Computed values

Task: estimate the r2SCAN result for hexagonal TlBi2 in #194.
Answer: net spin moment 0.00 μ_B/atom

Task: estimate the r²SCAN+U+rVV10 result for orthorhombic iron(III) oxide bromide (FeOBr) in #29.
Answer: largest atomic magnetic moment 3.71 μB, magnetisation μ0M 0.00 T and min(E_non-FM) − EFM -197 meV per magnetic atom

Q: What does PBEsol+DMFT on the frontier bands at 600 K, paramagnetic give for rhombohedral NaPdF6 in #148 (kelvin: 600)?
A: The band gap in the paramagnetic state (frontier-band DMFT) is 4.1 eV, the long-time local moment mz (frontier-band DMFT, PM phase) is 1 μB and the instantaneous m_loc along one axis (DMFT, frontier bands) is 1 μB.

Task: estimate the r²SCAN+U result for monoclinic CuNi7Mn2O10 in #12.
Answer: mean atomic volume 9.5 Å^3/atom

Task: estimate the r2SCAN result for tetragonal Sr2MnOsO6 in #83 (remark: the magnetic order is undecided).
Answer: net spin moment 0.20 μ_B/atom

Task: estimate the r2SCAN result for La2Hf4O11 in Cm.
Answer: formation energy with respect to competing phases 30 meV/atom

Task: estimate the r²SCAN+rVV10 result for CrVO5 in Pmn21.
Answer: mean atomic volume 12.5 Å^3/atom

Q: What does PBEsol give for monoclinic BaCdH4 in #11?
A: The mean atomic volume is 14.3 Å^3/atom.